Computed values

Task: estimate the GGA-PBEsol result for the As_Ge defect in 2H-Si₀.₅Ge₀.₅ (substitution level 1/18).
Answer: substitutional energy 0.50 eV

Task: estimate the mBJ result for the Cl_O defect (site 3 of 8) in ordered Sn₀.₅Si₀.₅O₂ (space group P2₁, No. 4) (substitution level 1/16).
Answer: largest single-site spin moment (m_max) 0.137 Bohr magnetons

Task: estimate the r²SCAN result for TiVGe₂Si₂ (110) (space group F222, No. 22) (6.3 Å thin film) (remark: doubtful: it includes the strain energy of another functional's geometry).
Answer: surface energy 1.58 J m⁻²

Task: estimate the r²SCAN result for the Zr_La defect in LaB₆ (space group Pm-3m, No. 221) (substitution level 1/8).
Answer: substitutional energy 3.53 eV